Calculations on GaIn2P3 in Imm2, #44 (thickness: 1500, lifetime: 10) with DEVSIM yield a tandem cell efficiency of 30.7 %, a Jsc of the top sub-cell of 24.2 mA/cm², a short-circuit current density of the silicon bottom cell of 18.4 mA/cm² and a Voc of the top cell of 1.11 V.